Calculated properties

rSCAN gives Li₂S (lithium sulfide) (Pnma) a computed largest gap near E_F of 4.513 eV and a computed E_gap (HOMO-LUMO) of 4.513 eV.
OFR2 predicts that MgCuAgI₄ (magnesium copper silver iodide) (I4̄) has a volume per atom of 33.4 Å3/atom.
r²SCAN predicts that a B_N center (next to 4 Cr, 1 Ti and 1 Zr) in CrTiZrN₃ (chromium titanium zirconium nitride) (I4mm) (1 in 15) has a density of states within about 0.4 eV of the Fermi energy of 0.330 states/eV per atom, a spin polarisation of the electronic states near the Fermi level of -0.82 %, a net spin magnetic moment per cell of 10.78 μB and a largest local magnetic moment (spin contribution) of 2.769 μB.
PBEsol gives Ge substituting for Sn in MoRh6Sn (P4/mmm) (1 in 4) a ΔE_sub of 0.14 eV.
HSE06 gives the (100) surface of Ba4SbBiO (I4mm) (5.2 Å film) an electron affinity of 1.38 eV.
PBEsol gives a Br_V center (site 2 of 3) in Ba₂V₃O₉ (barium vanadium oxide) (P2₁) (1 in 6) a net spin magnetic moment per cell of 2 μB and a largest local magnetic moment (spin contribution) of 0.863 μB.
r²SCAN predicts that a neutral N vacancy (next to 2 Al, 1 Ga and 1 In) in In2Ga3Al2N7 (Cm) (42-atom cell) has an average outward movement of the atoms coordinating the defect site of 0.009 angstrom and a maximum displacement of a host atom from its unrelaxed position of 0.267 angstrom.
PBEsol gives InAl₂GaP₂Sb₂ (P1) a calculated Vickers hardness (empirical relation) of 5.135 GPa, a polycrystalline P-wave velocity of 4.962 km/s, a transverse sound velocity v_t of the polycrystalline aggregate of 2.770 km/s and a Debye temperature derived from elastic moduli of 312.0 K.
PBEsol predicts that Cl substituting for N in TaN (P-62m) (1 in 18) has a density of states within about 0.4 eV of the Fermi energy of 0.229 states/eV per atom.
PBEsol predicts that a Sᵢ⁰ center in Cd₃Hg₃S₅Se (P1) (36-atom cell, from the pure elements) has a defect formation enthalpy ΔH_f of 1.42 eV.
TPSS predicts that a Vac_Al⁰ center in InGaAlN₃ (indium gallium aluminum nitride) (P3m1) (24-atom cell) (remark: doubtful: the moment doesn't fit the electron count, so bands are partly filled on this k-mesh) has a computed largest gap near E_F of 0.611 eV and a computed E_gap (HOMO-LUMO) of 0.000 eV.
MS-B86bl gives the (112̄0) surface of Sc₂GeTe (R3m) (7.9 Å film) a work function of 3.79 eV.